DFT results

Calculations on a thin (001)-oriented layer of Fe₂PdNi₆ (about 7 Å thick (on the ordered crystal's own axes), with Co for the outermost Ni) with DFT-PBEsol yield a net magnetization of 1.4 μB/atom.
With DFT-r2SCAN, we obtain for Sc₂Zr₃N₄(101̄0) surface [P3̄m1, No. 164] (5.6 Å film) a work function of 3.5 eV.
Calculations on InGeBr₃(101̄1) surface [R3̄, No. 148] (12.2 Å film) with v2-sregTM yield a calculated bandgap energy of 1.9 eV.
With DFT-r2SCAN, we obtain for Bi on the Te site (Bi(Te)) in HfSTe [P3̄m1, No. 164] (1 in 8) (remark: doubtful: it includes the strain energy of another functional's geometry) a ΔE_sub of 1.7 eV.
Calculations on TaV₃Ga₂C₂(112̄0) surface [P3m1, No. 156] (7.4 Å film) with DFT-r2SCAN yield a work function of 3.8 eV.
With DFT-PBEsol, we obtain for Mg₈Ga [I4/mmm, No. 139] (remark: without LO-TO splitting) a highest Γ-point phonon frequency of 248 cm⁻¹.
With DFT-PBEsol, we obtain for Au2Ag3Zn6 [C2/m] (remark: without LO-TO splitting) a highest Γ-point phonon frequency of 218 cm⁻¹.
With SevenNet-0 (machine-learned potential), we obtain for δ-FeAl₃Si₂ [Pbcn, No. 60] an E_f of -0.3 eV per atom.
Calculations on Cr₂Ag₂SbS₆(010) surface [C2/m, No. 12] (10.7 Å film) with DFT-PBEsol yield a highest spin moment of any atom of 2.518 μ_B.
Calculations on Re on the Cu site (Re(Cu)) in stannite-type Cu₂ZnSiTe₄ (1 in 10) with DFT-r2SCAN (remark: doubtful: the moment doesn't fit the electron count, so bands are partly filled on this k-mesh) yield a calculated energy gap between occupied and unoccupied states of 0.000 eV.
With BEEF-vdW, we obtain for Y substituting for Ba in BaTiO3 [P21/m] (1 in 6) (remark: doubtful: it includes the strain energy of another functional's geometry) a ΔE_sub of 0.3 eV.
With HISS+SOC, we obtain for Ca₂CdSb₂(010) surface [Pnma, No. 62] (6.9 Å film) an E_vac − E_CBM of 3.6 eV.
With DFT-r2SCAN, we obtain for YAlGe [I4/mmm, No. 139] an a-axis lattice constant of 4.115 Å and a c lattice constant of 14.38 Å.
With DFT-PBEsol, we obtain for a neutral Pd antisite on the Al site (Pd(Al)) in BaPd₂Al [R3̄m, No. 166] (52-atom cell, from the pure elements) a formation enthalpy of 1.0 eV.
Calculations on a neutral S vacancy (V(S)) (site 2 of 5) in Pb₇S₅SeTe [Cm, No. 8] (42-atom cell, from the pure elements) with DFT-HSE06 yield a formation enthalpy of 2.2 eV.
With DFT-r2SCAN, we obtain for a neutral Co vacancy (V(Co)) in Co₄NiSi₅ [P4/m, No. 83] (30-atom cell) (remark: doubtful: the cell may not be fully relaxed) a mean radial displacement of the defect's first coordination shell (positive outward) of -0.059 Å and a largest displacement magnitude among host-lattice atoms of 0.412 Å.
With DFT-r2SCAN, we obtain for a neutral Al vacancy (site 8 of 9) in Pt4Cu2Al9 [P3m1] (45-atom cell, from the pure elements) a formation enthalpy of 2.1 eV.
With SG4, we obtain for the (11-20) surface of IrB3 [P-6m2] (5.8 Å film) a work function of 5.4 eV.
With r2SCAN+D3(BJ), we obtain for Lu₄SiCCl₄ [P2/m, No. 10] a volume of 22 Å3/atom.
With DFT-r2SCAN, we obtain for Ca₃Rh [Pnma, No. 62] an electronic density of states near the Fermi level (within about 0.4 eV) of 0.532 states/eV per atom.
With optB88-vdW, we obtain for the (001) surface of LaPdSn [Pnma] (11.9 Å film) an electronic density of states near the Fermi level (within about 0.2 eV) of 0.606 states/eV per atom.
Calculations on K₂HF [R3̄m, No. 166] with HISS yield a calculated direct band gap of 6.166 eV and a hole conductivity effective mass (directional harmonic mean) of 3.957 m0.
Calculations on Ge substituting for Te in MgTe [F-43m] (1 in 16) with DFT-PBEsol yield a total magnetic moment per cell of 2 μ_B and a highest spin moment of any atom of 0.655 μ_B.
With MACE-MPA-0 (machine-learned potential), we obtain for a neutral Ni antisite on the Al site (Ni(Al)) (12-fold site) in Ti₆Ni₇Al₁₆ [Fm3̄m, No. 225] (29-atom cell, from the pure elements) a formation enthalpy of 0.3 eV.
Calculations on Ba₃Se₂Po(101̄0) surface [P3̄m1, No. 164] (16.4 Å film) with DFT-HSE06 yield a calculated direct band gap of 2.044 eV.
With DFT-PBEsol, we obtain for Sr substituting for Ca in CaCu4In [F-43m] (1 in 4) an electronic density of states near the Fermi level (within about 0.4 eV) of 0.435 states/eV per atom.
With DFT-r2SCAN, we obtain for a neutral S vacancy (next to 2 Co, 1 Cu and 1 Ni) in CuCoNiS4 [Imma] (28-atom cell) a mean radial displacement of the defect's first coordination shell (positive outward) of 0.162 Å and a largest displacement magnitude among host-lattice atoms of 0.429 Å.
With DFT-PBEsol, we obtain for a neutral Eu interstitial in EuTaO4 [C2/c] (24-atom cell) an electronic density of states near the Fermi level (within about 0.4 eV) of 1.354 states/eV per atom, an electron spin polarization in an energy window around EF of 99.97 %, a total magnetic moment per cell of 33 μ_B and a highest spin moment of any atom of 6.347 μ_B.
With DFT (LDA), we obtain for alpha-Sr₂CrO₄(001) surface (6.3 Å film) (remark: doubtful: it includes the strain energy of another functional's geometry) a surface energy γ of 0.8 J m-2.
With DFT-r2SCAN, we obtain for CrMoAs₂(010) surface [Pmc2₁, No. 26] (12.5 Å film) a work function of 3.3 eV.
With DFT-r2SCAN, we obtain for Mg₄Au₃Ga(110) surface [P4/mmm, No. 123] (11.6 Å film) an electronic density of states near the Fermi level (within about 0.2 eV) of 0.325 states/eV per atom.
Calculations on N substituting for O in cubic CdO2 [Pa-3] (1 in 16) with BLYP+D3(BJ) yield a total magnetic moment per cell of 1 μ_B and a highest spin moment of any atom of 0.436 μ_B.